Formula & Symmetry & Functional & Result \\
\hline
Mo₂NiO₆ & Pbcn, #60 & r²SCAN+U & magnetic moment per atom 0.0 μB per atom \\
F₅K₂Ni & P4/mmm, #123 & r²SCAN+U & site magnetic moment (max.) 0.91 μB; volume magnetization μ_0M 0.00 T; magnetic energy difference ΔE = E_other − E_FM (lowest-energy other order) -80.7 meV per magnetic atom \\
AuBr₃Tl₄ & I4̄3m, #217 & r²SCAN+rVV10 & cell volume per atom 30 A^3/atom \\
NH4P & P21/c & r²SCAN & cell volume per atom 11 A^3/atom \\
Br₂I₃Na₄Tl & C2/m, #12 & HSE06 & computed bandgap energy 3.7 eV \\
spinel CdIn2Se4 & Fd-3m & HSE06 & enthalpy of formation -0.7 eV/atom \\
double perovskite NbO₆Sr₂Tm & - & GGA-PBE & cell volume per atom 14 A^3/atom \\
Cl₆FeMn & P3₁, #144 & r²SCAN+U+rVV10 & computed bandgap energy 0.3 eV \\